DFT results

With LAK on r2SCAN geometries, we obtain for an O atom (neighbours Ga at 1.86 Å (which has 3 O), Ga at 1.88 Å (4 O), In at 2.24 Å (6 O); 3.08 Å from the defect) at an O vacancy (charge +1; the missing O was bonded to 1 Ga and 2 Zn; nearest metals Ga at 1.9 Å, Zn at 2.3 Å, Zn at 2.3 Å, Zn at 3.1 Å and In at 3.7 Å) in amorphous InGaZnO4 of low density (5.24 g/cm³) (remark: a learned potential made the glass; this form is never the stable one in HSE06) a spin-up minus spin-down s-electron count in the atomic PAW sphere of 0.009 electrons and a spin-up minus spin-down p occupancy of the atom's PAW sphere of 0.046 electrons.